When GaCuU (P63/mmc, #194) is calculated with PBEsol+D3(BJ)-ATM, the magnetic moment is 0.82 Bohr magnetons per atom.
When Sr2CuN2O8 (C2/m) is calculated with PBEsol0, the magnetic moment is 0.08 Bohr magnetons per atom.
When V5MgO12 (C2, #5) (uniaxial ε_[100] = +2%, ε_⊥ = 0) is calculated with HSE06, the magnetic moment is 0.17 Bohr magnetons per atom.
When GaCrBr2F (P4/mmm, #123) (FM) is calculated with TASK, the magnetic moment is 0.80 Bohr magnetons per atom.
When Gd2SbO2 (I4/mmm) (on the lattice of Sc2SbO2) is calculated with r2SCAN, the magnetic moment is 2.79 Bohr magnetons per atom.
When 1T-Gd2CCl2 is calculated with r2SCAN+D3(BJ), the magnetic moment is 2.80 Bohr magnetons per atom.
We ran HSE06 on C12H14MnN4O14 (P-1, #2) (under 1.5 GPa pressure) and found that its magnetic moment is 0.11 Bohr magnetons per atom.
We ran r2SCAN on Rh2NpGe2 (I4/mmm, #139) (under uniaxial strain of +3% in the [001] direction) and found that its magnetic moment is 0.88 Bohr magnetons per atom.